| Formula | Case | Functional | Shortest bond from adsorbate Si to surface Si [Å] | Shortest bond from adsorbate Si to surface Ni [Å] | Shortest bond from adsorbate H to surface Ni [Å] | C-H bond length within the adsorbate [Å] | C-Si bond length within the adsorbate [Å] | Longest Si-H bond length within the adsorbate [Å] |
|---|---|---|---|---|---|---|---|---|
| SiH2CH3(ads) on (Ni,Si)-terminated NiSi(111) with Cl preadsorbed at 6.9 nm⁻² | periodic surface cell of 1.16 square nanometres | rev-vdW-DF2 | 2.35 | 2.41 | 1.60 | 1.10 | 1.87 | 1.61 |